ScPt3Al2 (space group P4/mmm) / PET-MAD-S 1.6 (machine-learned potential) / formation energy -1.1 eV per atom